## amorphous HfO2 surface with 6.7 F atoms per nm², inhibitor layer of aniline (bound by aniline → aniline*), 1.19 nm² slab cell, inhibitor loading 0.8 molecules/nm²
r2SCAN+rVV10 results
remark: one patch of a glass that a learned potential made; the slab has a lower form
mean N–Hf bond distance between adsorbate and surface: 2.37 Å
mean Bader charge of the largest adsorbed fragment of a molecule: 0.12 e
change in cell dipole moment relative to the uninhibited surface, positive with the positive end outward: 0.32 e Å